First-principles data

HfZrC2 in P4/nmm, tetragonal, neutral antisite zirconium on the hafnium sublattice (Zr_Hf), 32-atom cell, from the pure elements | DFT-PBEsol | E_form: 0.20 eV
Fe3P in I-4, tetragonal, neutral antisite iron on the phosphorus sublattice (Fe_P), 32-atom cell, Fe-rich | DFT-PBEsol | E_form: 1.43 eV
β-Ge3N4 in P63/m, neutral N interstitial, 28-atom cell, N-rich | DFT-PBEsol | E_form: 4.08 eV
TaNbAl6 in C2/m, monoclinic, neutral antisite niobium on the aluminum sublattice (Nb_Al) (next to 8 Al, 3 Nb and 1 Ta), 24-atom cell, from the pure elements | DFT-PBEsol | E_form: 1.80 eV
Ge4SSe3 in Pm, monoclinic, neutral germanium vacancy (V_Ge) (site 4 of 4), 32-atom cell, from the pure elements | DFT (LDA) (remark: doubtful: it includes the strain energy of another functional's geometry) | E_form: 1.79 eV
wurtzite SiC, neutral carbon vacancy (V_C), under +1.5% of biaxial strain in the (0001) plane, 36-atom cell, C-rich | DFT-r2SCAN (remark: doubtful: it includes the strain energy of another functional's geometry) | E_form: 5.40 eV
SiGe in C2/m, neutral Cu interstitial, under -1% of biaxial strain in the (11-20) plane ({110} on the underlying cubic axes), 36-atom cell, Si-rich | DFT-PBE (remark: doubtful: it includes the strain energy of another functional's geometry) | E_form: 1.62 eV
MgCdHgTe3 in Imm2, orthorhombic, neutral tellurium vacancy (V_Te) (next to 2 Cd and 2 Mg), 30-atom cell, from the pure elements | DFT-r2SCAN | E_form: 3.08 eV
Pb2SnS2Se in P3m1, trigonal, neutral lead vacancy (V_Pb) (next to 6 S), under +1% of biaxial strain in the (0001) plane, 24-atom cell, from the pure elements | RPBE (remark: doubtful: it includes the strain energy of another functional's geometry) | E_form: 0.90 eV
TaRuN in P4/nmm, tetragonal, neutral antisite ruthenium on the tantalum sublattice (Ru_Ta), 24-atom cell, from the pure elements | DFT-PBE | E_form: 3.43 eV
In3AlN3P in Pm, monoclinic, neutral nitrogen vacancy (V_N) (site 1 of 3), 32-atom cell, from the pure elements | DFT-PBEsol | E_form: 1.81 eV
VMn in Pm-3m, neutral V-on-Mn antisite, 32-atom cell, Mn-rich | SevenNet-l3i5 (machine-learned potential) | E_form: 1.08 eV
wurtzite LiBr, neutral bromine vacancy (V_Br), 36-atom cell, Li-rich | PET-OMat-S (machine-learned potential) | E_form: 0.46 eV
Cu3In2AlO6 in C2/m, monoclinic, neutral copper vacancy (V_Cu) (4-fold site), 36-atom cell, from the pure elements | DFT-r2SCAN | E_form: 1.22 eV
Mo2SeTe3 in P3m1, trigonal, neutral antisite selenium on the molybdenum sublattice (Se_Mo) (next to 3 Se and 3 Te), 24-atom cell, from the pure elements | rSCAN (remark: doubtful: it includes the strain energy of another functional's geometry) | E_form: 4.70 eV
Hf4C3N in R-3m, neutral N vacancy, 32-atom cell, from the pure elements | DFT-PBE | E_form: 3.36 eV